DFT results

formula	symmetry	system	theory	remark	vertical emission energy for radiative capture of a hole by the defect in charge state -1 [eV]
monoclinic hafnium oxide	P2_1/c, monoclinic	bromine atom occupying an oxygen lattice site (Br_O), O site, CN = 3 (Hf), d_avg = 2.08 Å, M = 1 μB (q = 0), 0 μB (q = -1)	DFT (r2SCAN)	one charge would lose its carrier to a band; the host also self-traps holes; such energies were too low in their lab check	4.09